## reaction Ir(acac)(CO)2* + O* → Ir(CO)2* + CH3C(O)2CHC(CH3)O* on Ir(111) precovered with 5.0 O per nm², 1.61 nm² cell, acac: acetylacetonate
rev-vdW-DF2 results
remark: this method missed its lab check on clean surfaces' barriers; the barrier may be too high, as the path starts above the reactants' lowest state; the clean surface's value is doubtful; only an estimate, as no saddle converged; the clean surface's cell may differ in width; it binds differently on the clean surface
transition-state energy relative to that on the clean surface, both referenced to the gas phase: 0.75 eV

## reaction HI* → H* + I* on Ru(0001) precovered with 1.3 dmbd per nm², 1.59 nm² cell, dmbd: 2,3-dimethylbutadiene
optB88-vdW//rev-vdW-DF2 results
remark: the same calculation in rev-vdW-DF2 missed its lab check on clean surfaces' barriers; the clean surface's value is doubtful; the clean surface's cell may differ in width
transition-state energy relative to that on the clean surface, both referenced to the gas phase: 0.26 eV

## the reaction Mo(acac)3* → Mo(acac)2* + acac* on Mo(110) precovered with 24.0 B per nm², 1.75 nm² cell, acac: acetylacetonate
rev-vdW-DF2 results
remark: this method missed its lab check on clean surfaces' barriers; the search may have missed a lower arrangement of the layer; DFT didn't follow the whole path; it binds differently on the clean surface
transition-state energy relative to that on the clean surface, both referenced to the gas phase: 4.33 eV

## silicon-assisted abstraction RhCl(CO)2* + Si* → Rh(CO)2* + SiCl* on Rh(211) precovered with 3.7 Si per nm², 1.07 nm² cell
RPBE//rev-vdW-DF2 results
remark: the clean surface's value is doubtful
transition-state energy relative to that on the clean surface, both referenced to the gas phase: -0.40 eV